Formula  Space group  Case  Functional  Remark  Result
VMnNi14  P4/mmm  neutral H interstitial, 32-atom cell  v2-sregTM  doubtful  density of states N(E) averaged over approximately EF ± 0.4 eV 1.157 states/eV per atom; spin polarization near the Fermi level -34.77 %; net spin magnetization integrated over the cell 16.18 μ_B; highest spin magnetic moment among all atomic sites 3.120 μ_B
La3Ir2PtSn3  P31m, #157  Bi incorporated on the Sn sublattice (BiSn), 1/9 substitution  r2SCAN+SOC  -  density of states N(E) averaged over approximately EF ± 0.4 eV 0.416 states/eV per atom
Ru2ZnO6  P42/mnm, #136  Mo incorporated on the Ru sublattice (MoRu), 1/8 substitution  r2SCAN+SOC  doubtful: the average over energy may be far from the value at the Fermi level itself, and can even change the other way  density of states N(E) averaged over approximately EF ± 0.4 eV 0.517 states/eV per atom
Ti2Pt9In  P4/mmm  -  rSCAN  -  density of states N(E) averaged over approximately EF ± 0.4 eV 0.396 states/eV per atom
Mn5Al8  R3m  Cd substituting for Al (next to 9 Al and 3 Mn), 1 in 16  LDA  doubtful  density of states N(E) averaged over approximately EF ± 0.4 eV 0.581 states/eV per atom; spin polarization near the Fermi level -21.55 %; net spin magnetization integrated over the cell 10.78 μ_B; highest spin magnetic moment among all atomic sites 2.534 μ_B
CoAl3  Cmcm  -  HISS  -  density of states N(E) averaged over approximately EF ± 0.4 eV 0.194 states/eV per atom
Mg2RhAl3  R-3m, #166  Ru incorporated on the Rh sublattice (RuRh), 1/4 substitution  r²SCAN  -  density of states N(E) averaged over approximately EF ± 0.4 eV 0.341 states/eV per atom
MgLaSn  P63/mmc, #194  neutral C interstitial (C_i), supercell of 36 atoms  mBEEF  -  density of states N(E) averaged over approximately EF ± 0.4 eV 0.484 states/eV per atom